[r²SCAN+rVV10] Rb2CeSc2S6 in C2/m: average QTAIM charge of Rb = 0.82 e, average QTAIM charge of Ce = 1.96 e, average QTAIM charge of Sc = 1.88 e, average QTAIM charge of S = -1.23 e
[r²SCAN+U] alluaudite-type AgCo3(HPO4)2(PO4): average QTAIM charge of Ag = 0.72 e, average QTAIM charge of Co = 1.49 e, average QTAIM charge of H = 0.67 e, average QTAIM charge of P = 3.87 e, average QTAIM charge of O = -1.51 e
[r2SCAN] Ce2Ni3CuSi4 in P-4m2: average QTAIM charge of Ce = 1.53 e, average QTAIM charge of Ni = -0.75 e, average QTAIM charge of Cu = -0.36 e, average QTAIM charge of Si = -0.11 e
[r2SCAN] LaHS in P6_3/mmc: average QTAIM charge of La = 1.89 e, average QTAIM charge of H = -0.60 e, average QTAIM charge of S = -1.29 e